{"compound": "CuAg2LiBr4", "space_group": "Pmn21", "method": "HSE", "theoretical minimum direct energy gap [eV]": 2.74, "theoretical band gap with SOC [eV]": 2.72}
{"compound": "Ta2LiNaSe4", "space_group": "P-3m1", "method": "HSE", "theoretical minimum direct energy gap [eV]": 1.73, "theoretical band gap with SOC [eV]": 0.91, "theoretical spin-orbit-corrected direct band-gap energy [eV]": 1.50}
{"compound": "EuLi2GeSe2S2", "space_group": "C2", "method": "HSE", "theoretical minimum direct energy gap [eV]": 2.04}
{"compound": "KNaCoCl4", "space_group": "P21/m", "method": "HSE", "theoretical minimum direct energy gap [eV]": 4.75}